First-principles data

r2SCAN gives an In atom (bonded to 5 O; to 6 O without the defect; 2.33 Å from the defect) at an O vacancy (charge +2; the missing O was bonded to 1 In and 2 Ga; nearest metals Ga at 2.1 Å, Ga at 2.2 Å, In at 2.3 Å, Ga at 3.2 Å and In at 3.5 Å) in amorphous In-Ga mixed oxide with a molar In-to-Ga ratio of 2:1 (remark: such values missed their lab check, which had only other elements; a learned potential made the glass) a ¹¹⁵In quadrupolar coupling constant C_Q of 319 MHz and an asymmetry parameter of the nuclear quadrupole interaction of 0.70.

r2SCAN gives an In atom (bonded to 4 O; 3.55 Å from the defect) at an O vacancy holding two H (charge 0; as two H on metals; the missing O was bonded to 3 In and 1 Ga; nearest metals Ga at 2.1 Å, In at 2.2 Å, In at 2.2 Å, In at 2.3 Å and In at 3.6 Å) in amorphous In-Ga mixed oxide with a molar In-to-Ga ratio of 3:1 (remark: such values missed their lab check, which had only other elements; a learned potential made the glass) a ¹¹⁵In quadrupolar coupling constant C_Q of 214 MHz and an asymmetry parameter of the nuclear quadrupole interaction of 0.22.

HSE06 on r²SCAN geometries gives an In atom (bonded to 6 O; 3.23 Å from the defect) at an O vacancy (charge +2; the missing O was bonded to 1 In and 2 Zn; nearest metals In at 2.2 Å, Zn at 2.3 Å, Zn at 2.5 Å, In at 3.2 Å and In at 3.7 Å) in amorphous In-Zn mixed oxide with a molar In-to-Zn ratio of 5:1 (remark: such values missed their lab check, which had only other elements; a learned potential made the glass) a ¹¹⁵In quadrupolar coupling constant C_Q of -239 MHz.

HSE06 on r²SCAN geometries gives an In atom (bonded to 6 O at 2.05 to 2.22 Å) in non-crystalline In–Ga–Zn oxide with [In]:[Ga]:[Zn] = 2:1:3 (defect-free, melt-quenched sample 7) (remark: such values missed their lab check, which had only other elements; a learned potential made the glass) a ¹¹⁵In quadrupolar coupling constant C_Q of -166 MHz.

HSE06 on r²SCAN geometries gives an In atom (bonded to 5 O at 2.09 to 2.16 Å) in a-In<sub>2</sub>O<sub>3</sub> (defect-free, melt-quenched sample 7) (remark: such values missed their lab check, which had only other elements; a learned potential made the glass) a ¹¹⁵In quadrupolar coupling constant C_Q of 299 MHz.

HSE06 on r²SCAN geometries predicts that an In atom (bonded to 5 O; 2.60 Å from the defect) at interstitial H (charge -1; as H on metal; nearest metals Zn at 1.7 Å, In at 1.8 Å, In at 2.6 Å, In at 3.3 Å and Ga at 3.7 Å) in non-crystalline In–Ga–Zn oxide with [In]:[Ga]:[Zn] = 3:2:1 (remark: such values missed their lab check, which had only other elements; a learned potential made the glass; usually not the lowest form at this charge) has a ¹¹⁵In quadrupolar coupling constant C_Q of 293 MHz.

LAK on r²SCAN geometries gives an In atom (bonded to 5 O; 3.97 Å from the defect) at an O vacancy holding two H (charge +2; as one H on metal and a hydroxyl; the missing O was bonded to 2 In and 1 Ga; nearest metals Ga at 1.8 Å, In at 2.0 Å, In at 2.3 Å, In at 3.2 Å and In at 3.5 Å) in non-crystalline In–Ga–Zn oxide with [In]:[Ga]:[Zn] = 10:1:1 (remark: such values missed their lab check, which had only other elements; a learned potential made the glass; the sign means little, as η is near 1) a ¹¹⁵In quadrupolar coupling constant C_Q of 252 MHz.

HSE06 on r²SCAN geometries predicts that an In atom (bonded to 5 O at 2.04 to 2.17 Å) (the higher in coupling of 2 such) in amorphous In-Zn mixed oxide with a molar In-to-Zn ratio of 2:1 (defect-free, melt-quenched sample 6) (remark: such values missed their lab check, which had only other elements; a learned potential made the glass) has a ¹¹⁵In quadrupolar coupling constant C_Q of 125 MHz.

LAK on r²SCAN geometries predicts that an In atom (bonded to 5 O; 3.72 Å from the defect) at an O vacancy holding two H (charge 0; as two H on metals; the missing O was bonded to 2 In, 1 Ga and 1 Zn; nearest metals In at 2.0 Å, Ga at 2.3 Å, Zn at 2.6 Å, In at 2.6 Å and Zn at 3.5 Å) in low-density amorphous InGaZnO<sub>4</sub> (4.75 g/cm³) (remark: such values missed their lab check, which had only other elements; a learned potential made the glass; includes a lasting rearrangement of the glass; the sign means little, as η is near 1) has a ¹¹⁵In quadrupolar coupling constant C_Q of -173 MHz.

HSE06 on r²SCAN geometries gives an In atom (bonded to 5 O at 2.11 to 2.31 Å) in amorphous In-Ga oxide (In:Ga = 1:2) (defect-free, quenched sample 6) (remark: such values missed their lab check, which had only other elements; a learned potential made the glass) a ¹¹⁵In quadrupolar coupling constant C_Q of 354 MHz.

r2SCAN gives an In atom (bonded to 6 O; to 5 O without the defect; 2.66 Å from the defect) at interstitial H (charge -1; as a hydroxyl; nearest metals In at 2.6 Å, In at 2.7 Å, In at 2.7 Å, In at 2.8 Å and In at 2.9 Å) in amorphous In-Ga-Zn oxide (In:Ga:Zn = 2:3:1) (remark: such values missed their lab check, which had only other elements; a learned potential made the glass; it may ionize in a larger cell; metals trap two of the electrons, and in HSE06 such forms are almost never as stable as charge +1; includes a lasting rearrangement of the glass) a ¹¹⁵In quadrupolar coupling constant C_Q of 167 MHz and an asymmetry parameter of the nuclear quadrupole interaction of 0.53.

LAK on r²SCAN geometries predicts that an In atom (bonded to 5 O; to 6 O without the defect; 2.60 Å from the defect) at an O vacancy (charge +2; the missing O was bonded to 1 In, 1 Ga and 1 Zn; nearest metals Ga at 2.4 Å, Zn at 2.6 Å, In at 2.6 Å, Ga at 2.8 Å and Ga at 2.9 Å) in amorphous In-Ga-Zn oxide (In:Ga:Zn = 1:4:1) (remark: such values missed their lab check, which had only other elements; a learned potential made the glass; the sign means little, as η is near 1) has a ¹¹⁵In quadrupolar coupling constant C_Q of -190 MHz.